DFT results

At the r²SCAN on r²SCAN+rVV10 geometries level, a C atom (in a molecule with no bond to the surface; bonded to 3 H and Si; one of 3 alike) of intact adsorbed SiMe3(OMe) on a-SiO2 functionalized with OH at 4.1 groups/nm² (coverage 0.69 per nm²) (remark: one small patch, and a learned potential made the glass; the surface is metastable, as it has a lower form) shows a ground-state partial charge on C from Bader analysis of -0.76 e, a Bader charge of C with the core hole (hole charge included) of -1.41 e, a gain in QTAIM electron population of the adsorbate due to the core hole (exaggerates the charge transfer) of 0.04 and a max–min spread in initial-state C 1s chemical shifts among like atoms of 0.08 eV.
At the r²SCAN on r²SCAN+rVV10 geometries level, a C atom (in C6H18HfN3O3; bonded to 3 H and N; one of 5 alike) of the adsorbed product of the step O-Hf(NMe2)3* + O3 → O-Hf(NMe2)2(NMeCH2-OOOH)* (earlier: Hf(NMe2)4 binds at O-H and loses NMe2 as HNMe2) on HfO2(-111) (monoclinic, hydroxylated, 2.3 terminal OH nm⁻² + 2.3 bridging OH nm⁻²) (coverage 0.76 per nm²) (remark: the product may have lower forms) shows a ground-state partial charge on C from Bader analysis of 0.33 e, a Bader charge of C with the core hole (hole charge included) of -0.78 e, a gain in QTAIM electron population of the adsorbate due to the core hole (exaggerates the charge transfer) of 0.16 and a max–min spread in initial-state C 1s chemical shifts among like atoms of 0.56 eV.
At the r²SCAN on r²SCAN+rVV10 geometries level, a C atom (bonded to O and Ru, and to 3 Mo of the surface) of intact adsorbed RuCpEt(CO)2 on bare Mo(110) (coverage 0.89 per nm²) shows a ground-state partial charge on C from Bader analysis of -0.07 e, a Bader charge of C with the core hole (hole charge included) of -0.64 e and a gain in QTAIM electron population of the adsorbate due to the core hole (exaggerates the charge transfer) of 1.06.
According to r²SCAN, an added carbon atom in amorphous Ru50Ta50 (in one cell, at the most stable site, with nearby atoms Ru 2.11, Ta 2.13, Ru 2.15, Ta 2.15, Ta 2.19, Ta 2.26 Å away) (remark: a learned potential made the glass) has a Bader charge on C of -1.54 e, an approximate partial volume of C of 3.9 Å^3 and a max. displacement u_max of the host atoms (reached by Ru) of 0.18 angstrom.
According to r²SCAN on r²SCAN+rVV10 geometries, a C atom (in C3H9Si; bonded to 3 H and Si; one of 3 alike) of the adsorbed product of the step O-H* + SiMe3(NMe2) → O-SiMe3* + HNMe2 on hydroxylated β-Ga2O3(010) at a terminal OH coverage of 5.8 nm⁻² and a bridging OH coverage of 5.8 nm⁻² (coverage 0.73 per nm²) (remark: the product may have lower forms) has a ground-state partial charge on C from Bader analysis of -0.73 e, a Bader charge of C with the core hole (hole charge included) of -1.42 e, a gain in QTAIM electron population of the adsorbate due to the core hole (exaggerates the charge transfer) of 0.09 and a max–min spread in initial-state C 1s chemical shifts among like atoms of 0.16 eV.
At the r²SCAN on r²SCAN+rVV10 geometries level, a C atom (in C4H10AlO; bonded to 3 H and C; one of 2 alike) of the adsorbed product of the step O-H* + AlMe2(OiPr) → O-AlMe(OiPr)* + CH4 on hydroxylated (0001) surface of α-Al2O3 with a bridging OH density of 15.3 nm⁻² (coverage 0.73 per nm²) (remark: the product may have lower forms) shows a ground-state partial charge on C from Bader analysis of -0.01 e, a Bader charge of C with the core hole (hole charge included) of -1.11 e, a gain in QTAIM electron population of the adsorbate due to the core hole (exaggerates the charge transfer) of 0.07 and a max–min spread in initial-state C 1s chemical shifts among like atoms of 0.28 eV.
At the r²SCAN on r²SCAN+rVV10 geometries level, a C atom (in CH3; bonded to 3 H, and to Al and 2 Ru of the surface) of reacted GaMe3 (split into CH3Ga (on Ru), CH3 (on Ru) and CH3 (on Al and Ru)) on clean RuAl(110) slab (coverage 1.00 per nm²) (remark: other products may be lower) shows a ground-state partial charge on C from Bader analysis of -0.65 e, a Bader charge of C with the core hole (hole charge included) of -1.29 e and a gain in QTAIM electron population of the adsorbate due to the core hole (exaggerates the charge transfer) of 0.64.
At the r²SCAN on r²SCAN+rVV10 geometries level, a C atom (bonded to 2 H and 2 C; one of 2 alike) of intact adsorbed Ru(EtCp)2 on adsorbate-free Ru(0001) (coverage 0.99 per nm²) (remark: at best metastable, as a reacted form is lower) shows a ground-state partial charge on C from Bader analysis of 0.10 e, a Bader charge of C with the core hole (hole charge included) of -1.08 e, a gain in QTAIM electron population of the adsorbate due to the core hole (exaggerates the charge transfer) of 0.51 and a max–min spread in initial-state C 1s chemical shifts among like atoms of 0.10 eV.
At the r²SCAN on r²SCAN+rVV10 geometries level, a C atom (bonded to H and 2 C, and to 3 Rh of the surface) of intact adsorbed MgCp2 on adsorbate-free Rh(111) (coverage 1.01 per nm²) (remark: partly dissociated, with a bond stretched by over 18%; at best metastable, as a reacted form is lower) shows a ground-state partial charge on C from Bader analysis of -0.19 e, a Bader charge of C with the core hole (hole charge included) of -1.17 e and a gain in QTAIM electron population of the adsorbate due to the core hole (exaggerates the charge transfer) of 0.83.
At the r²SCAN level, an extra C atom in amorphous TaN (in one cell, at the highest saddle of the easiest endless path, with nearby atoms N 1.37, Ta 2.04, Ta 2.26, Ta 2.27 Å away) (remark: a learned potential made the glass) shows a Bader charge on C of -0.39 e, an approximate partial volume of C of 7.6 Å^3 and a max. displacement u_max of the host atoms (reached by Ta) of 0.33 angstrom.
According to r²SCAN on r²SCAN+rVV10 geometries, a C atom (bonded to H, N and C; one of 2 alike) of intact adsorbed pyridine on clean Si(100)-p(2×2) surface with asymmetric dimers (coverage 0.85 per nm²) has a ground-state partial charge on C from Bader analysis of 0.39 e.
At the r²SCAN on r²SCAN+rVV10 geometries level, a C atom (bonded to H and 2 C; one of 3 alike) of intact adsorbed pyridine on clean Ge(100)-p(2×2) surface with asymmetric dimers (coverage 0.78 per nm²) (remark: less sure, as electrons probably drifted into a level that the hole pulls down) shows a Bader charge of C with the core hole (hole charge included) of -1.23 e and a gain in QTAIM electron population of the adsorbate due to the core hole (exaggerates the charge transfer) of 0.44.
According to r²SCAN on r²SCAN+rVV10 geometries, a C atom (in C6H5S; bonded to H and 2 C) of reacted PhSH (split into C6H5S (on Co) and H (on Co)) on adsorbate-free Co(0001) (coverage 1.19 per nm²) (remark: other products may be lower) has a ground-state partial charge on C from Bader analysis of -0.21 e, a Bader charge of C with the core hole (hole charge included) of -1.24 e and a gain in QTAIM electron population of the adsorbate due to the core hole (exaggerates the charge transfer) of 0.83.
At the r²SCAN on r²SCAN+rVV10 geometries level, a C atom (bonded to 3 F and C; one of 2 alike) of intact adsorbed hexafluoroacetylacetone (enol) on bare (-111) surface of monoclinic ZrO2 (coverage 0.75 per nm²) (remark: at best metastable, as a reacted form is lower) shows a ground-state partial charge on C from Bader analysis of 1.86 e, a Bader charge of C with the core hole (hole charge included) of 0.92 e, a gain in QTAIM electron population of the adsorbate due to the core hole (exaggerates the charge transfer) of 0.20 and a max–min spread in initial-state C 1s chemical shifts among like atoms of 0.25 eV.
According to r²SCAN, a silicon interstitial (Si_{i}) in 4H-SiC (4H polytype, charge 0, on the Si site with 4 C at 1.89 to 1.90 Å, atom: C with 5 Si at 1.89 to 2.03 Å, 1.9 Å from the defect) has a ground-state q_Bader(C) of -2.81 e and a Δq_Bader(C) relative to the pristine bulk of -0.08 e.
According to r²SCAN on r²SCAN+rVV10 geometries, a C atom (in C7H13N2Zr; bonded to H, 2 C and Zr; one of 5 alike) of the adsorbed product of the step N-Zr(C5H5)(NMe2)2* + NH3 → N-Zr(C5H5)(NH2)(NMe2)* + HNMe2 (earlier: ZrCp(NMe2)3 binds at N-H and loses NMe2 as HNMe2) on Si3N4(0001) (β phase, NH2: 6.0 nm⁻², NH: 6.0 nm⁻²) (coverage 0.67 per nm²) (remark: the product may have lower forms) has a ground-state partial charge on C from Bader analysis of -0.17 e, a Bader charge of C with the core hole (hole charge included) of -1.27 e, a gain in QTAIM electron population of the adsorbate due to the core hole (exaggerates the charge transfer) of 0.14 and a max–min spread in initial-state C 1s chemical shifts among like atoms of 0.12 eV.